Simulation summary

We ran DFT (LDA) on rutile TiO₂ ((110) film strained 50% of the way to the lattice of MoO2, space group Imma) (remark: not checked against measurements) and found that its strain energy with respect to the stress-free structure is 44.7 meV per formula unit, its mean in-plane stress σ∥ (tension positive) is -1.8 GPa, its in-plane epitaxial strain applied through basal lattice constant a (positive for tension) is 2.89 % and its in-plane film strain due to the mismatch in c (positive if tensile) is -2.76 %.
We ran DFT (LDA) on the anatase phase of TiO₂ ((112) epitaxial film at a biaxial misfit strain of +2%, C2/c phase) (remark: not checked against measurements) and found that its strain energy with respect to the stress-free structure is 19.1 meV per formula unit and its mean in-plane stress σ∥ (tension positive) is 4.5 GPa.
When Al-doped rutile TiO₂ with 2 Al replacing Ti and 1 O vacancy per 16 formula units (most energetically favorable configuration examined, (100) film with +2% biaxial misfit strain, symmetry P1) is calculated with DFT (LDA) (remark: not checked against measurements; the rutile cell can't hold a distortion that may lower it), the strain energy with respect to the stress-free structure is 23.7 meV per formula unit and the mean in-plane stress σ∥ (tension positive) is 6.2 GPa.
We ran DFT (LDA) on Ruddlesden-Popper Ca3Zr2O7 ((001) film at 0% biaxial strain, space group Cmc21) (remark: not checked against measurements) and found that its strain energy with respect to the stress-free structure is 36.1 meV per formula unit and its mean in-plane stress σ∥ (tension positive) is -0.2 GPa.
We ran r2SCAN+rVV10 on rutile TiO2 ((111) film clamped to the lattice of IrO2, space group C2/m) (remark: not checked against measurements; its symmetry isn't settled) and found that its strain energy with respect to the stress-free structure is 31.9 meV per formula unit, its mean in-plane stress σ∥ (tension positive) is -2.1 GPa, its in-plane epitaxial strain applied through basal lattice constant a (positive for tension) is -2.40 % and its in-plane film strain due to the mismatch in c (positive if tensile) is 7.12 %.
We ran r2SCAN+rVV10 on Ruddlesden-Popper Ba3Hf2O7 ((001) film at 0% biaxial strain, space group I4/mmm) (remark: not checked against measurements) and found that its strain energy with respect to the stress-free structure is 0.1 meV per formula unit and its mean in-plane stress σ∥ (tension positive) is 0.0 GPa.
We ran r2SCAN+rVV10 on GdScO₃ perovskite ((001) epitaxial film at a biaxial misfit strain of +1%, P21/m phase) (remark: not checked against measurements) and found that its strain energy with respect to the stress-free structure is 10.6 meV per formula unit and its mean in-plane stress σ∥ (tension positive) is 2.8 GPa.
When rutile TiO2 with 1 Al for Ti and 1 interstitial H in 8 formula units (lowest arrangement found, (001) film at 0% biaxial strain, space group P1) is calculated with r2SCAN+rVV10 (remark: not checked against measurements), the strain energy with respect to the stress-free structure is 0.0 meV per formula unit and the mean in-plane stress σ∥ (tension positive) is 0.0 GPa.
When rock-salt MgO with 1 Be for Mg in 16 formula units ((001) film at -2% biaxial strain, space group Cm) is calculated with DFT-PBEsol (remark: not checked against measurements), the strain energy with respect to the stress-free structure is 14.5 meV per formula unit and the mean in-plane stress σ∥ (tension positive) is -6.6 GPa.
We ran DFT-PBEsol on perovskite SrTiO₃:Ba (1 Ba_Sr per 4 f.u.) ((001) film at -2% biaxial strain, space group Cmm2) (remark: not checked against measurements; for one orientation of the dopants) and found that its strain energy with respect to the stress-free structure is 40.0 meV per formula unit and its mean in-plane stress σ∥ (tension positive) is -5.7 GPa.
When B1 MgO with 2 substitutional Be on the Mg sublattice per 16-formula-unit supercell ((001)-oriented film epitaxially constrained to the NbN lattice, one special quasirandom structure, space group P1) is calculated with r2SCAN+rVV10 (remark: not checked against measurements), the strain energy with respect to the stress-free structure is 80.4 meV per formula unit, the mean in-plane stress σ∥ (tension positive) is 10.4 GPa and the biaxial strain ε (ε > 0 for tension) is 5.67 %.
We ran DFT (LDA) on perovskite SrTiO3 with 4 Ba for Sr in 8 formula units (one quasi-random cell, (001) film clamped to the lattice of LaNiO3, space group P42mc) (remark: not checked against measurements; functionals give different forms of the perovskite cell; for one orientation of the dopants) and found that its strain energy with respect to the stress-free structure is 152.7 meV per formula unit, its mean in-plane stress σ∥ (tension positive) is -10.5 GPa and its biaxial strain ε (ε > 0 for tension) is -3.65 %.
We ran DFT-PBEsol on B1 MgO with 2 substitutional Be on the Mg sublattice per 16-formula-unit supercell ((111)-oriented film epitaxially constrained to the TiN lattice, one special quasirandom structure, space group P1) (remark: not checked against measurements) and found that its strain energy with respect to the stress-free structure is 0.4 meV per formula unit, its mean in-plane stress σ∥ (tension positive) is 1.1 GPa and its biaxial strain ε (ε > 0 for tension) is 0.34 %.
We ran DFT-PBEsol on Al-doped rutile TiO₂ with 2 Al replacing Ti and 1 O vacancy per 8 formula units (lowest-energy configuration found, (100) film coherently strained to RuO₂, space group P1) (remark: not checked against measurements; functionals give different space groups) and found that its strain energy with respect to the stress-free structure is 61.8 meV per formula unit, its mean in-plane stress σ∥ (tension positive) is 5.9 GPa, its in-plane epitaxial strain applied through basal lattice constant a (positive for tension) is -1.80 % and its in-plane film strain due to the mismatch in c (positive if tensile) is 4.96 %.
When perovskite SrTiO3 with 4 Ca for Sr in 8 formula units (one quasi-random cell, (110) film at +2% biaxial strain, space group P1) is calculated with DFT (LDA) (remark: not checked against measurements; the perovskite cell's tilts and polarity may come from its cation order; for one orientation of the dopants), the strain energy with respect to the stress-free structure is 55.7 meV per formula unit.
When BaZrO₃ perovskite ((001) epitaxial film at a biaxial misfit strain of 0%, C2/m phase) is calculated with DFT-PBEsol (remark: not checked against measurements; its symmetry isn't settled), the strain energy with respect to the stress-free structure is 0.3 meV per formula unit and the mean in-plane stress σ∥ (tension positive) is 0.4 GPa.
We ran DFT (LDA) on anatase TiO₂ with 1 Ti replaced by Zr in a supercell of 8 formula units ((001) epitaxial film at a biaxial misfit strain of 0%, P4̄2m phase) (remark: not checked against measurements) and found that its strain energy with respect to the stress-free structure is 0.0 meV per formula unit and its mean in-plane stress σ∥ (tension positive) is 0.0 GPa.
We ran DFT (LDA) on RP-structured Sr₂TiO₄ ((001) epitaxial film at a biaxial misfit strain of +0.5%, I4/mmm phase) (remark: not checked against measurements) and found that its strain energy with respect to the stress-free structure is 4.5 meV per formula unit and its mean in-plane stress σ∥ (tension positive) is 1.5 GPa.
We ran r2SCAN+rVV10 on SrHfO₃ perovskite ((111) epitaxial film at a biaxial misfit strain of +2%, P21/c phase) (remark: not checked against measurements) and found that its strain energy with respect to the stress-free structure is 49.5 meV per formula unit and its mean in-plane stress σ∥ (tension positive) is 6.0 GPa.
We ran r2SCAN+rVV10 on perovskite SrTiO₃:Ba (4 Ba_Sr per 8 f.u.) (one quasi-random cell, (110) film at +2% biaxial strain, space group Cc) (remark: not checked against measurements; for one orientation of the dopants) and found that its strain energy with respect to the stress-free structure is 41.4 meV per formula unit and its mean in-plane stress σ∥ (tension positive) is 5.2 GPa.
When rutile TiO₂ (film of Cm symmetry, (111) orientation, epitaxially clamped to RuO₂) is calculated with DFT (LDA) (remark: not checked against measurements; its symmetry isn't settled), the strain energy with respect to the stress-free structure is 31.3 meV per formula unit, the mean in-plane stress σ∥ (tension positive) is -4.7 GPa, the in-plane epitaxial strain applied through basal lattice constant a (positive for tension) is -2.67 % and the in-plane film strain due to the mismatch in c (positive if tensile) is 5.42 %.
When rutile TiO2 with 1 Sn for Ti in 8 formula units ((110) film clamped to the lattice of MoO2, space group Cm) is calculated with r2SCAN+rVV10 (remark: not checked against measurements), the strain energy with respect to the stress-free structure is 215.0 meV per formula unit, the mean in-plane stress σ∥ (tension positive) is -12.1 GPa, the in-plane epitaxial strain applied through basal lattice constant a (positive for tension) is 5.17 % and the in-plane film strain due to the mismatch in c (positive if tensile) is -6.78 %.
We ran DFT-PBEsol on Al-doped rutile TiO₂ with 2 Al replacing Ti and 1 O vacancy per 8 formula units (lowest-energy configuration found, (110) film coherently strained to SnO₂, space group P1) (remark: not checked against measurements) and found that its strain energy with respect to the stress-free structure is 275.1 meV per formula unit, its mean in-plane stress σ∥ (tension positive) is 13.3 GPa, its in-plane epitaxial strain applied through basal lattice constant a (positive for tension) is 4.86 % and its in-plane film strain due to the mismatch in c (positive if tensile) is 8.95 %.
When rutile TiO2 with 2 Al for Ti and 1 O vacancy in 8 formula units (lowest arrangement found, (100) film at 0% biaxial strain, space group Cm) is calculated with r2SCAN+rVV10 (remark: not checked against measurements), the strain energy with respect to the stress-free structure is 0.0 meV per formula unit and the mean in-plane stress σ∥ (tension positive) is 0.0 GPa.